Calculated properties

Within PET-OMAD-S (machine-learned potential), AgZnIn (F-43m) (remark: without LO-TO splitting) is found to have a maximum zone-center phonon frequency (no LO-TO splitting) of 154 1/cm.
LiPd2Cu9 (P-3m1) was studied in mBEEF, where its calculated band gap equals 0.0 eV.
Within DFT (PBEsol), AuGa2AlAs4 (I-42m) (remark: without LO-TO splitting) is found to have a maximum zone-center phonon frequency (no LO-TO splitting) of 323 1/cm.
Within WC, Sc2NiPtSb2 (P-4m2) is found to have an atomic volume of 20 Å3/atom.